Simulation summary

crystal & symmetry & case & method & remark & nearest-neighbor P-F distance (charge state +3) [Å] & off-center distance of the P dopant, charge state +3 [Å] & nearest-neighbor P-F distance (charge state +1) [Å] & off-center distance of the P dopant, charge state +1 [Å] & nearest-neighbor P-F distance (charge state 0) [Å] & off-center distance of the P dopant, charge state 0 [Å] \\
\hline
CaF2 & Fm-3m & P on Ca's site & hybrid DFT (HSE06) & this charge state isn't settled & 1.59 & 0.59 & 1.75 & 0.51 & 1.70 & 0.34 \\